Calculated properties

[r2SCAN] La3Ir7Cu2 [R-3m]: ε2^inter(0.5 eV) = 72, ε2^inter(0.75 eV) = 70, ε2^inter(1 eV) = 59, ε2^inter(1.25 eV) = 51, ε2^inter(1.5 eV) = 45, ε2^inter(2 eV) = 27
[r2SCAN] AlZr₂Hf₃ [Cmmm]: ε2^inter(0.5 eV) = 80, ε2^inter(0.75 eV) = 64, ε2^inter(1 eV) = 46, ε2^inter(1.25 eV) = 40, ε2^inter(1.5 eV) = 32, ε2^inter(2 eV) = 20
[r2SCAN] GaMg₂Sr [P4/nmm]: ε2^inter(0.5 eV) = 23, ε2^inter(0.75 eV) = 26, ε2^inter(1 eV) = 43, ε2^inter(1.25 eV) = 41, ε2^inter(1.5 eV) = 37, ε2^inter(2 eV) = 19
[r2SCAN] TiVW2 [F-43m]: ε2^inter(0.5 eV) = 96, ε2^inter(0.75 eV) = 81, ε2^inter(1 eV) = 46, ε2^inter(1.25 eV) = 25, ε2^inter(1.5 eV) = 21, ε2^inter(2 eV) = 21
[r2SCAN] Zn₃RhSr [P4/nmm]: ε2^inter(3 eV) = 6.5, ε2^inter(5 eV) = 5.5
[r2SCAN] Ga₃Zn₃Ag [P6₃/m]: ε2^inter(0.5 eV) = 217, ε2^inter(0.75 eV) = 159, ε2^inter(1 eV) = 71, ε2^inter(1.25 eV) = 56, ε2^inter(1.5 eV) = 45, ε2^inter(2 eV) = 19
[r2SCAN] SnZnPd₄Sc₂ [R3̄m]: ε2^inter(0.5 eV) = 84, ε2^inter(0.75 eV) = 55, ε2^inter(1 eV) = 37, ε2^inter(1.25 eV) = 21, ε2^inter(1.5 eV) = 18, ε2^inter(2 eV) = 6.4
[r2SCAN] AuPd₆Ba₂B [R3̄m]: ε2^inter(3 eV) = 8.6, ε2^inter(5 eV) = 5.1
[r2SCAN] AlNi₂Sc₆ [Immm]: ε2^inter(0.5 eV) = 62, ε2^inter(0.75 eV) = 44, ε2^inter(1 eV) = 43, ε2^inter(1.25 eV) = 36, ε2^inter(1.5 eV) = 28, ε2^inter(2 eV) = 18
[r2SCAN] AuPtLa [Pmma]: ε2^inter(3 eV) = 15, ε2^inter(5 eV) = 8.9
[r2SCAN] ZnCu₈Ca₃ [R3m]: ε2^inter(3 eV) = 8.3, ε2^inter(5 eV) = 5.0
[r2SCAN] BaPdSn2Ge [I4mm]: ε2^inter(0.5 eV) = 67, ε2^inter(0.75 eV) = 44, ε2^inter(1 eV) = 30, ε2^inter(1.25 eV) = 14, ε2^inter(1.5 eV) = 15, ε2^inter(2 eV) = 23
[r2SCAN] InSc₂N [R3̄m]: ε2^inter(0.5 eV) = 21, ε2^inter(0.75 eV) = 25, ε2^inter(1 eV) = 12, ε2^inter(1.25 eV) = 12, ε2^inter(1.5 eV) = 13, ε2^inter(2 eV) = 13
[r2SCAN] ZnLa₂Ca [P4/mmm]: ε2^inter(3 eV) = 6.4, ε2^inter(5 eV) = 5.0
[r2SCAN] Zr₅Sb [Cmmm]: ε2^inter(0.5 eV) = 88, ε2^inter(0.75 eV) = 63, ε2^inter(1 eV) = 46, ε2^inter(1.25 eV) = 36, ε2^inter(1.5 eV) = 25, ε2^inter(2 eV) = 18
[r2SCAN] antiperovskite InHo₃N: ε2^inter(3 eV) = 14, ε2^inter(5 eV) = 8.6
[r2SCAN] Ag₃CaSr [Cmcm]: ε2^inter(3 eV) = 3.4, ε2^inter(5 eV) = 3.5
[r2SCAN] filled skutterudite Ru₄SrAs₁₂: ε2^inter(0.5 eV) = 39, ε2^inter(0.75 eV) = 23, ε2^inter(1 eV) = 10, ε2^inter(1.25 eV) = 9.5, ε2^inter(1.5 eV) = 7.0, ε2^inter(2 eV) = 6.0
[r2SCAN] Ti8Au2C3N3 [P-3m1]: ε2^inter(0.5 eV) = 78, ε2^inter(0.75 eV) = 75, ε2^inter(1 eV) = 52, ε2^inter(1.25 eV) = 45, ε2^inter(1.5 eV) = 27, ε2^inter(2 eV) = 19
[r2SCAN] Ga₂In₂Mg₃ [C2/m]: ε2^inter(0.5 eV) = 158, ε2^inter(0.75 eV) = 123, ε2^inter(1 eV) = 98, ε2^inter(1.25 eV) = 60, ε2^inter(1.5 eV) = 42, ε2^inter(2 eV) = 22
[r2SCAN] Ga₈Rh₃Dy₃ [Immm]: ε2^inter(3 eV) = 18, ε2^inter(5 eV) = 9.1
[r2SCAN] Al₂Pd₉Y [P4/mmm]: ε2^inter(0.5 eV) = 59, ε2^inter(0.75 eV) = 44, ε2^inter(1 eV) = 36, ε2^inter(1.25 eV) = 24, ε2^inter(1.5 eV) = 24, ε2^inter(2 eV) = 23
[r2SCAN] AlAu₄Sr₂Ge₃ [P4̄m2]: ε2^inter(3 eV) = 9.8, ε2^inter(5 eV) = 6.4
[r2SCAN] Pb₃La₅P [P6₃/mcm]: ε2^inter(3 eV) = 12, ε2^inter(5 eV) = 8.4
[r2SCAN] Ti2NbPd [P4/mmm]: ε2^inter(0.5 eV) = 77, ε2^inter(0.75 eV) = 69, ε2^inter(1 eV) = 54, ε2^inter(1.25 eV) = 31, ε2^inter(1.5 eV) = 31, ε2^inter(2 eV) = 23
[r2SCAN] ordered YMg₀.₇₅Zn₀.₂₅ [P4/mmm]: ε2^inter(0.5 eV) = 50, ε2^inter(0.75 eV) = 25, ε2^inter(1 eV) = 21, ε2^inter(1.25 eV) = 22, ε2^inter(1.5 eV) = 22, ε2^inter(2 eV) = 16
[r2SCAN] CsCl-type IrSc: ε2^inter(3 eV) = 6.2, ε2^inter(5 eV) = 21
[r2SCAN] ZnPd₄CaSb₂ [R3̄m]: ε2^inter(3 eV) = 8.8, ε2^inter(5 eV) = 6.2
[r2SCAN] Au2CuIn [I-4m2]: ε2^inter(0.5 eV) = 53, ε2^inter(0.75 eV) = 34, ε2^inter(1 eV) = 41, ε2^inter(1.25 eV) = 27, ε2^inter(1.5 eV) = 18, ε2^inter(2 eV) = 13
[r2SCAN] Ba2Ca3Zn2 [Cmmm]: ε2^inter(3 eV) = 4.8, ε2^inter(5 eV) = 2.9
[r2SCAN] SnGa₃Sc₄ [Pmm2]: ε2^inter(3 eV) = 10, ε2^inter(5 eV) = 13
[r2SCAN] Cr₂ScB₂ [I4/mmm]: ε2^inter(3 eV) = 22, ε2^inter(5 eV) = 9.8